Calculated properties

According to r²SCAN-D4//PBE0-D3(BJ), the gas-phase reaction AlMe2(acac) → AlMe2 + acac (acac: acetylacetonato) (remark: not checked against measurements) has a bond dissociation enthalpy (BDE) at 298 K of 562.4 kJ mol⁻¹.
At the r²SCAN-D4//PBE0-D3(BJ) level, the gas-phase reaction P(SMe)3 → P(SMe)2 + SMe (remark: not checked against measurements) shows a bond dissociation enthalpy (BDE) at 298 K of 241.4 kJ mol⁻¹.
According to r²SCAN-D4//PBE0-D3(BJ), the gas-phase reaction Hf(NMe2)3(OSiMe3) → Hf(NMe2)3 + OSiMe3 (remark: not checked against measurements) has a bond dissociation enthalpy (BDE) at 298 K of 561.5 kJ mol⁻¹.
At the r²SCAN-D4//PBE0-D3(BJ) level, the gas-phase reaction BiCl2(NEtMe) → BiCl2 + NEtMe (remark: not checked against measurements) shows a bond dissociation enthalpy (BDE) at 298 K of 170.0 kJ mol⁻¹.
According to CCSD(T)//PBE0-D3(BJ), the gas-phase reaction SbH2(SMe) → SbH2 + SMe (remark: not checked against measurements) has a bond dissociation enthalpy (BDE) at 298 K of 229.3 kJ mol⁻¹.
At the PBE0-D3(BJ) level, the gas-phase reaction Ir(MeCp)(cod) → Ir(MeCp) + cod (cod: 1,5-cyclooctadiene) (remark: not checked against measurements) shows a bond dissociation enthalpy (BDE) at 298 K of 502.6 kJ mol⁻¹ and an entropy of reaction, ΔS_rxn (T = 298 K, P = 1 bar) of 231 J/(mol K).
According to ωB97M-V//PBE0-D3(BJ), the gas-phase reaction GeMe3(SiCl3) → GeMe3 + SiCl3 has a bond dissociation enthalpy (BDE) at 298 K of 325.2 kJ mol⁻¹, a ΔGr at 298 K and 1 bar of 270 kJ mol⁻¹, a ΔGr at 500 K and 1 bar of 231 kJ mol⁻¹ and a ΔGr at 700 K and 1 bar of 192 kJ mol⁻¹.
According to ωB97M-V//PBE0-D3(BJ), the gas-phase reaction NHCl2 → NHCl + Cl (remark: not checked against measurements) has a bond dissociation enthalpy (BDE) at 298 K of 201.2 kJ mol⁻¹, a ΔGr at 298 K and 1 bar of 162 kJ mol⁻¹, a ΔGr at 500 K and 1 bar of 135 kJ mol⁻¹ and a ΔGr at 700 K and 1 bar of 108 kJ mol⁻¹.
According to CCSD(T)//PBE0-D3(BJ), the gas-phase reaction AlMe2(CH2Ph) → AlMe2 + CH2Ph (remark: not checked against measurements) has a bond dissociation enthalpy (BDE) at 298 K of 296.2 kJ mol⁻¹.
At the ωB97M-V//PBE0-D3(BJ) level, the gas-phase reaction CdI → Cd + I shows a bond dissociation enthalpy (BDE) at 298 K of 94.7 kJ mol⁻¹, a ΔGr at 298 K and 1 bar of 72 kJ mol⁻¹, a ΔGr at 500 K and 1 bar of 56 kJ mol⁻¹ and a ΔGr at 700 K and 1 bar of 40 kJ mol⁻¹.
At the PBE0-D3(BJ) level, the gas-phase reaction MnF → Mn + F shows a bond dissociation enthalpy (BDE) at 298 K of 462.3 kJ mol⁻¹ and an entropy of reaction, ΔS_rxn (T = 298 K, P = 1 bar) of 91 J/(mol K).
At the ωB97M-V//PBE0-D3(BJ) level, the gas-phase reaction GaMe2(NEt2) → GaMe2 + NEt2 (remark: not checked against measurements) shows a bond dissociation enthalpy (BDE) at 298 K of 327.7 kJ mol⁻¹, a ΔGr at 298 K and 1 bar of 271 kJ mol⁻¹, a ΔGr at 500 K and 1 bar of 232 kJ mol⁻¹ and a ΔGr at 700 K and 1 bar of 193 kJ mol⁻¹.
At the PBE0-D3(BJ) level, the gas-phase reaction BCpMe2 → BMe2 + Cp (remark: not checked against measurements) shows a bond dissociation enthalpy (BDE) at 298 K of 350.1 kJ mol⁻¹ and an entropy of reaction, ΔS_rxn (T = 298 K, P = 1 bar) of 195 J/(mol K).
At the ωB97M(2)//PBE0-D3(BJ) level, the gas-phase reaction TiCl → Ti + Cl (remark: a ground state's spin is unsure) shows a bond dissociation enthalpy (BDE) at 298 K of 416.5 kJ mol⁻¹.
According to ωB97M-V//PBE0-D3(BJ), the gas-phase reaction Co(Me-amd)2 → Co(Me-amd) + Me-amd (Me-amd: N,N'-dimethylacetamidinato) (remark: not checked against measurements; a ground state's spin is unsure) has a bond dissociation enthalpy (BDE) at 298 K of 395.8 kJ mol⁻¹, a ΔGr at 298 K and 1 bar of 342 kJ mol⁻¹, a ΔGr at 500 K and 1 bar of 303 kJ mol⁻¹ and a ΔGr at 700 K and 1 bar of 264 kJ mol⁻¹.
At the r²SCAN-D4//PBE0-D3(BJ) level, the gas-phase reaction SnF4(PMe3) → SnF4 + PMe3 (remark: not checked against measurements) shows a bond dissociation enthalpy (BDE) at 298 K of 142.9 kJ mol⁻¹.
At the PBE0-D3(BJ) level, the gas-phase reaction ZnCl2(py) → ZnCl2 + pyridine (py: pyridine) (remark: not checked against measurements) shows a bond dissociation enthalpy (BDE) at 298 K of 106.4 kJ mol⁻¹ and an entropy of reaction, ΔS_rxn (T = 298 K, P = 1 bar) of 144 J/(mol K).
According to PBE0-D3(BJ), the gas-phase reaction MnCl → Mn + Cl has a bond dissociation enthalpy (BDE) at 298 K of 368.2 kJ mol⁻¹ and an entropy of reaction, ΔS_rxn (T = 298 K, P = 1 bar) of 85 J/(mol K).
At the CCSD(T)//PBE0-D3(BJ) level, the gas-phase reaction MoF3Cl2 → MoF3Cl + Cl shows a bond dissociation enthalpy (BDE) at 298 K of 231.7 kJ mol⁻¹.
According to r²SCAN-D4//PBE0-D3(BJ), the gas-phase reaction Ge(CH2SiMe3)Cl3 → GeCl3 + CH2SiMe3 has a bond dissociation enthalpy (BDE) at 298 K of 304.0 kJ mol⁻¹.
At the PBE0-D3(BJ) level, the gas-phase reaction BMe2(NEt2) → BMe(NEt2) + Me (remark: not checked against measurements) shows a bond dissociation enthalpy (BDE) at 298 K of 414.5 kJ mol⁻¹ and an entropy of reaction, ΔS_rxn (T = 298 K, P = 1 bar) of 170 J/(mol K).
At the r²SCAN-D4//PBE0-D3(BJ) level, the gas-phase reaction Cu(hfac)(OH2) → Cu(hfac) + H2O (hfac: hexafluoroacetylacetonato) (remark: this method missed its lab check) shows a bond dissociation enthalpy (BDE) at 298 K of 93.4 kJ mol⁻¹.
According to PBE0-D3(BJ), the gas-phase reaction AgCl(PMe3) → AgCl + PMe3 (remark: not checked against measurements) has a bond dissociation enthalpy (BDE) at 298 K of 185.2 kJ mol⁻¹ and an entropy of reaction, ΔS_rxn (T = 298 K, P = 1 bar) of 149 J/(mol K).
According to CCSD(T)//PBE0-D3(BJ), the gas-phase reaction SiCl3(OiPr) → SiCl3 + OiPr (remark: not checked against measurements) has a bond dissociation enthalpy (BDE) at 298 K of 506.5 kJ mol⁻¹.
According to PBE0-D3(BJ), the gas-phase reaction ZnMe(SH) → ZnMe + SH (remark: not checked against measurements) has a bond dissociation enthalpy (BDE) at 298 K of 355.8 kJ mol⁻¹ and an entropy of reaction, ΔS_rxn (T = 298 K, P = 1 bar) of 124 J/(mol K).
At the CCSD(T)//PBE0-D3(BJ) level, the gas-phase reaction GaMe2(OPh) → GaMe2 + OPh (remark: not checked against measurements) shows a bond dissociation enthalpy (BDE) at 298 K of 349.3 kJ mol⁻¹.
At the ωB97M(2)//PBE0-D3(BJ) level, the gas-phase reaction Ta(NEt2)5 → Ta(NEt2)4 + NEt2 (remark: not checked against measurements) shows a bond dissociation enthalpy (BDE) at 298 K of 276.6 kJ mol⁻¹.
At the ωB97M-V//PBE0-D3(BJ) level, the gas-phase reaction SiMeCl3 → SiCl3 + Me shows a bond dissociation enthalpy (BDE) at 298 K of 400.9 kJ mol⁻¹, a ΔGr at 298 K and 1 bar of 352 kJ mol⁻¹, a ΔGr at 500 K and 1 bar of 318 kJ mol⁻¹ and a ΔGr at 700 K and 1 bar of 285 kJ mol⁻¹.
At the r²SCAN-D4//PBE0-D3(BJ) level, the gas-phase reaction Ba(dmae)2 → Ba(dmae) + dmae (dmae: 2-dimethylaminoethoxo) (remark: not checked against measurements) shows a bond dissociation enthalpy (BDE) at 298 K of 390.6 kJ mol⁻¹.
According to ωB97M-V//PBE0-D3(BJ), the gas-phase reaction Al(SiCl3)Cl2 → AlCl2 + SiCl3 (remark: not checked against measurements) has a bond dissociation enthalpy (BDE) at 298 K of 295.8 kJ mol⁻¹, a ΔGr at 298 K and 1 bar of 248 kJ mol⁻¹, a ΔGr at 500 K and 1 bar of 213 kJ mol⁻¹ and a ΔGr at 700 K and 1 bar of 178 kJ mol⁻¹.
At the ωB97M-V//PBE0-D3(BJ) level, the gas-phase reaction PMe2(OH) → PMe2 + OH (remark: not checked against measurements) shows a bond dissociation enthalpy (BDE) at 298 K of 408.5 kJ mol⁻¹, a ΔGr at 298 K and 1 bar of 362 kJ mol⁻¹, a ΔGr at 500 K and 1 bar of 330 kJ mol⁻¹ and a ΔGr at 700 K and 1 bar of 299 kJ mol⁻¹.
According to PBE0-D3(BJ), the gas-phase reaction Hf(OMe)4(C2H4) → Hf(OMe)4 + C2H4 (remark: not checked against measurements; a ligand is only loosely held) has a bond dissociation enthalpy (BDE) at 298 K of 10.9 kJ mol⁻¹ and an entropy of reaction, ΔS_rxn (T = 298 K, P = 1 bar) of 104 J/(mol K).